r²SCAN gives Ge substituting for P in B3N2P (space group P3m1) (1 in 4) an a of 2.769 Å, a lattice constant c of 7.042 Å, a ⟨d⟩ from the doped site to its 4 NNs of 1.936 Å and a relative change in volume per atom of 0.669 %. PBEsol gives the (110) surface of B2 NiMn (space group Pm-3m) (10.1 Å film) a net magnetization of 2.15 μ_B/atom. PBEsol gives ordered PdSi0.25Ge0.75 (space group Pm) an E_form of -0.54 eV per atom. PBE gives a Hf_Ba (q = 0) center in Ba2HfZrO6 (space group P4/mmm) (30-atom supercell) (remark: doubtful: the moment doesn't fit the electron count, so bands are partly filled on this k-mesh) a total magnetic moment per cell of 1 Bohr magnetons and a maximum site-projected spin moment of 0.676 Bohr magnetons. rev-vdW-DF2 predicts that CrMnP2S6 (space group C2) has a computed energy band gap of 0.00 eV. PBE+D3(BJ) predicts that an As_Se center (site 4 of 4) in Hf3Ta2S6Se4 (space group P3m1) (1 in every 12 substituted) has an electronic DOS in a window of about ±0.4 eV centered on the Fermi energy of 0.344 states/eV per atom. LDA predicts that ordered TiSi0.5Ge0.5(11-20) surface (space group P-6m2) (thickness t = 3.5 Å) has a work function Φ of 4.42 eV. LDA predicts that a V_Ga (q = 0) center (site 1 of 2) in ScGa2AlO6 (space group Cm) (30-atom supercell) (remark: doubtful) has a total magnetic moment per cell of 3 Bohr magnetons and a maximum site-projected spin moment of 0.729 Bohr magnetons. MACE-MPA-0 (machine-learned potential) predicts that a V_Hg (q = 0) center in ordered Hg0.5Zn0.5O (space group R3m) (28-atom host supercell, chemical potentials taken from the elemental phases) has an E_form of 1.86 eV. rev-vdW-DF2 predicts that a 2D slab of carbon (space group R-3m) (thickness of 4 layers) has a mean nearest-neighbour (NN) spacing of 1.423 Å, a thickness between the outermost atoms of 10.44 Å and a mean layer spacing of 3.481 Å. WC gives the (11-20) surface of In3Al2P3As2 (space group R3m) (8.3 Å film) an electron affinity of 3.88 eV. PBEsol gives an Ag_Cd center in D019 Mg0.25Cd0.75 (1 in every 18 substituted) an a of 6.193 Å, a lattice constant c of 4.874 Å, a ⟨d⟩ from the doped site to its 12 NNs of 3.023 Å and a relative change in volume per atom of -1.647 %.